Calculated properties

compound  symmetry  functional  result
KCaAcBr6  P-31c  r2SCAN+rVV10  nearest neighbours (Ca–Br) 2.89 Å; nearest neighbours (Ac–Br) 3.04 Å; nearest neighbours (K–Br) 3.25 Å
K2HBr  Pnma  r2SCAN+rVV10  nearest neighbours (K–H) 2.69 Å; nearest neighbours (K–Br) 3.28 Å
La3YGe2C  Immm  r2SCAN  nearest neighbours (Y–C) 2.41 Å; nearest neighbours (La–C) 2.48 Å; nearest neighbours (La–Ge) 3.15 Å
ScTi6Ge4 (scandium titanium germanide)  R-3m  r2SCAN  nearest neighbours (Sc–Ge) 2.66 Å; nearest neighbours (Ti–Ge) 2.68 Å
CsLu2Cu3Se5  Cmcm  r2SCAN  nearest neighbours (Cu–Se) 2.36 Å; nearest neighbours (Lu–Se) 2.78 Å; nearest neighbours (Cs–Se) 3.49 Å
CuAgLa2O2Se2  P-4m2  r2SCAN  nearest neighbours (La–O) 2.38 Å; nearest neighbours (Ag–Se) 2.65 Å; nearest neighbours (Cu–Se) 2.65 Å
C8H11Cl3CuN4O3  P-1  r2SCAN+rVV10  nearest neighbours (H–Cl) 2.12 Å
Ca3Pt2Sn7  Cmmm  r2SCAN  nearest neighbours (Pt–Sn) 2.58 Å; nearest neighbours (Ca–Sn) 3.28 Å
KSbTeO6  P312  r2SCAN  nearest neighbours (Te–O) 1.94 Å; nearest neighbours (Sb–O) 2.00 Å; nearest neighbours (K–O) 2.76 Å
SrPt3P (strontium platinum phosphide)  Cmcm  r2SCAN  nearest neighbours (Pt–P) 2.24 Å; nearest neighbours (Sr–Pt) 2.94 Å
Y8CoGa3 intermetallic  P63mc  r2SCAN  nearest neighbours (Y–Co) 2.70 Å; nearest neighbours (Y–Ga) 2.94 Å
Cs3Rh2H9 (cesium rhodium hydride)  P63/mmc  r2SCAN  nearest neighbours (Rh–H) 1.59 Å; nearest neighbours (Cs–H) 3.15 Å